{"formula": "CoInSb", "sg": "F-43m", "case": "In_Co⁰ center, 24-atom host supercell", "xc": "rev-vdW-DF2", "electronic DOS in a window of about ±0.4 eV centered on the Fermi energy [states/eV per atom]": 0.466}
{"formula": "Cr₃Ta₄C₇", "sg": "R3", "case": "Ti_Ta center (site 1 of 2), site fraction 1/8", "xc": "r2SCAN", "lattice parameter along the a axis [Å]": 8.164, "cell parameter along the c axis [Å]": 7.539, "average distance from the dopant site to its 6 nearest neighbors [Å]": 2.177, "volumetric strain based on volume per atom [%]": -0.844}
{"formula": "Ni₂RhIr", "sg": "I-4m2", "case": "Pd_Rh center, site fraction 1/9", "xc": "PET-OMAD-S (machine-learned potential)", "ΔE_sub [eV]": 0.45}
{"formula": "potassium hexafluorobromate (11-20)", "sg": "R-3m", "case": "7.7 Å thick film", "xc": "HSE06", "ionization energy [eV]": 9.07}
{"formula": "zeta′-GaAg₂", "xc": "PET-OMat-S (machine-learned potential)", "atomic volume [Å^3/atom]": 17.3}
{"formula": "Hf5C4N", "sg": "Immm", "case": "(010) surface, 6.9 Å film", "xc": "optPBE-vdW", "remark": "doubtful", "work function Φ [eV]": 3.54}
{"formula": "BiSc₅Te₄", "sg": "C2/m", "case": "S_Te center (site 1 of 2), site fraction 1/12", "xc": "PET-OMat-S (machine-learned potential)", "ΔE_sub [eV]": -1.79}
{"formula": "Sr2IrGaO6", "sg": "C2/m", "xc": "PBEsol", "total magnetic moment per atom [μ_B/atom]": 0.16}
{"formula": "CdCaI₄", "sg": "C2/m", "case": "Br_I center (next to 1 Ca and 2 Cd), site fraction 1/24", "xc": "HSE06+D3(BJ)", "calculated largest Eg near the Fermi energy [eV]": 3.354, "calculated HOMO-LUMO energy gap ΔEHL [eV]": 3.354}
{"formula": "Zn4Hg4SeSTe6", "sg": "Cm", "xc": "Stillinger-Weber (force field)", "polycrystalline transverse sound velocity [km/s]": 1.627, "elastic Debye temperature θD [K]": 176.7}
{"formula": "B2 ruthenium monosilicide", "case": "Na_Si center, site fraction 1/16", "xc": "HSE06", "ΔE_sub [eV]": 2.02}
{"formula": "MoRb₂O₂S₂", "sg": "C2/c", "xc": "LDA", "calculated minimum direct band gap [eV]": 2.387}
{"formula": "Co8MnAl3Ga4", "sg": "Pm-3m", "xc": "SevenNet-0 (machine-learned potential)", "shear modulus (VRH average) [GPa]": 65.89, "VRH-averaged elastic modulus E [GPa]": 176.1, "ω_max(Γ) of the simulation cell [cm⁻¹]": 313.5, "Co₂MnGa–Co₂AlGa mixing energy (Fm-3m endmembers as reference) [meV atom⁻¹]": 21.66, "isotropic Poisson ratio (VRH)": 0.337, "polycrystalline longitudinal elastic wave velocity vl [km/s]": 5.870}
{"formula": "Rh₂BaF₁₂", "sg": "P-1", "case": "Cl_F center (site 2 of 6), site fraction 1/24", "xc": "r²SCAN+D3(BJ)", "net μ_spin per cell [μ_B]": 8, "largest local spin magnetic moment μ_spin [μ_B]": 1.056}
{"formula": "AgZr₄Hf", "sg": "P4/mmm", "xc": "OFR2", "remark": "doubtful: it includes the strain energy of another functional's geometry", "enthalpy of formation [eV per atom]": -0.02}
{"formula": "Y3PtGa3", "sg": "P-1", "xc": "HSE06", "electronic DOS in a window of about ±0.4 eV centered on the Fermi energy [states/eV per atom]": 0.448}
{"formula": "ordered MoS₁.₅Te₀.₅", "sg": "C2/m", "case": "ultrathin sheet, 1-layer", "xc": "HSE12s", "electron effective mass m* [mₑ]": 0.53}
{"formula": "PtCoZr₄ (110)", "sg": "P4/mcc", "case": "9.1 Å thick film", "xc": "PBEsol", "surface formation energy [J/m²]": 1.84}
{"formula": "BiLa₆As₃Te₂", "sg": "P-1", "xc": "HSE06", "electronic DOS in a window of about ±0.4 eV centered on the Fermi energy [states/eV per atom]": 0.313}
{"formula": "BaWO4", "sg": "C2/c", "case": "Ni substituting for W, 1 in 4", "xc": "PBEsol", "net μ_spin per cell [μ_B]": 4, "largest local spin magnetic moment μ_spin [μ_B]": 1.474}
{"formula": "ScCo", "sg": "Pm-3m", "case": "(110) surface, 10.9 Å film", "xc": "r2SCAN", "work function Φ [eV]": 4.19}
{"formula": "Ga₃MnCa₃Ge₂ (10-10)", "sg": "P-62m", "case": "12.0 Å thick film", "xc": "r2SCAN", "⟨dNN⟩ [Å]": 2.778, "geometric slab thickness excluding atomic radii [Å]": 11.18, "min. internuclear distance [Å]": 2.651}
{"formula": "NbTa₂Si₂", "sg": "P4/mbm", "case": "W_Nb center, site fraction 1/6", "xc": "r2SCAN", "ΔE_sub [eV]": 0.92}
{"formula": "Mg4Pd2Ag3", "sg": "P-3m1", "case": "(10-10) surface, 7.8 Å film", "xc": "PBEsol", "remark": "doubtful", "electronic DOS in a window of about ±0.2 eV centered on the Fermi energy [states/eV per atom]": 0.366}
{"formula": "Al₂In₃N₃P₂ (010)", "sg": "Cm", "case": "7.2 Å thick film", "xc": "PBEsol", "ionization energy [eV]": 5.19}
{"formula": "ZrO2", "sg": "C2/m", "case": "(010) surface, 7.4 Å film", "xc": "HISS+SOC", "ionization energy [eV]": 7.88}
{"formula": "VRh2Pt", "sg": "Ama2", "case": "(100) surface, 6.5 Å film", "xc": "r2SCAN", "⟨dNN⟩ [Å]": 2.569, "geometric slab thickness excluding atomic radii [Å]": 4.391, "min. internuclear distance [Å]": 2.540}
{"formula": "ordered In₀.₅Al₀.₅As₀.₂₅Sb₀.₇₅", "sg": "P1", "case": "Asᵢ⁰ center, 32-atom host supercell", "xc": "HSE06", "calculated largest Eg near the Fermi energy [eV]": 0.624, "calculated HOMO-LUMO energy gap ΔEHL [eV]": 0.624, "net μ_spin per cell [μ_B]": 1, "largest local spin magnetic moment μ_spin [μ_B]": 0.253}
{"formula": "CaYO2Cl", "sg": "C2/m", "xc": "PBEsol", "min. optical phonon freq. at Γ (imag. as negative) [cm⁻¹]": 74.05}
{"formula": "ordered Cd₀.₇₅Zn₀.₂₅Se₀.₅Te₀.₅", "sg": "Pm", "case": "Al_Cd center (site 2 of 3), site fraction 1/12", "xc": "HSE06", "ΔE_sub [eV]": 1.12}
{"formula": "SnPbSSe (010)", "sg": "Cm", "case": "6.3 Å thick film", "xc": "HISS", "calculated minimum direct band gap [eV]": 1.606}
{"formula": "HfZr2MoC4", "sg": "R3m", "case": "(11-20) surface, 4.8 Å film", "xc": "BLYP", "remark": "doubtful: it includes the strain energy of another functional's geometry", "surface formation energy [J/m²]": 2.72}